Calculated properties

## α-SnO [P4/nmm, #129], K on the Sn site paired with a vacant O site (K$_{\mathrm{Sn}}$–Va$_{\mathrm{O}}$), charge +1, atom: Sn with 4 O at 2.14 to 2.50 Å, 4.4 Å from the defect
r2SCAN ΔSCF results
remark: such values missed their lab check, which had only other elements
core-level Sn 3d binding-energy shift (relative to the perfect crystal): 0.24 eV
initial-state part of the Sn 3d shift (relative to the perfect crystal): 0.26 eV
final-state (screening) part of the Sn 3d shift (relative to the perfect crystal): -0.02 eV